We ran r²SCAN+rVV10//rev-vdW-DF2 on HCOOH(ads) → COOH(ads) + H(ads) on Ru(10-15) with 1.2 nm⁻² of preadsorbed 2,4-dimethylpentadienyl (1.69 nm² cell, dmpd: 2,4-dimethylpentadienyl) (remark: the same calculation in rev-vdW-DF2 missed its lab check on clean surfaces' barriers; the clean surface was searched harder than the layer; the clean surface's cell may differ in width; the clean surface's value is doubtful) and found that its transition-state destabilisation relative to the clean surface, both energies referenced to the gas (positive = less stable) is 0.33 eV.
When CH3CH(CH3)OH* → CH3CH(CH3)O* + H* on Rh(111) precovered with 3.0 CH2CHCH2/nm² (1.01 nm² of surface per periodic cell) is calculated with RPBE//rev-vdW-DF2 (remark: it binds differently on the clean surface), the transition-state destabilisation relative to the clean surface, both energies referenced to the gas (positive = less stable) is 0.55 eV.
We ran rev-vdW-DF2 on the reaction Ir(MeCp)(chd)* → Ir(MeCp)* + chd* on Ir(111) precovered with 5.6 CO per nm² (1.61 nm² cell, chd: 1,3-cyclohexadiene) (remark: this method missed its lab check on clean surfaces' barriers; the clean surface's value is doubtful; DFT didn't follow the whole path; it binds differently on the clean surface) and found that its transition-state destabilisation relative to the clean surface, both energies referenced to the gas (positive = less stable) is -0.43 eV.
We ran rev-vdW-DF2 on the reaction HI* → H* + I* on Mo(110) precovered with 1.7 PhEt per nm² (1.75 nm² cell, PhEt: ethylbenzene) (remark: this method missed its lab check on clean surfaces' barriers; the search may have missed a lower arrangement of the layer; the clean surface was searched harder than the layer; the saddle is mainly another motion than the bond's breaking; the clean surface's cell may differ in width; the clean surface's value is doubtful) and found that its transition-state destabilisation relative to the clean surface, both energies referenced to the gas (positive = less stable) is 0.07 eV.